Computed values

At the PBE+U level, β-CoCsO2 shows a volume of 20.0 Å³/atom.
At the DFT (LDA) level, CuSbBr4 in P2/m shows a mean electron mass of 0.32 m_e.
According to r2SCAN+rVV10, Ni2CoSi6 in Immm (+1.5% isotropic strain within the (001) plane) (remark: doubtful: it includes the strain energy of another functional's geometry) has an energy relative to the unstrained cell of 7.778 meV/atom.
According to revTPSS, Mg3BiPAs2 in P-6m2 (remark: doubtful: it includes the strain energy of another functional's geometry) has an energy of formation of -0.18 eV/atom.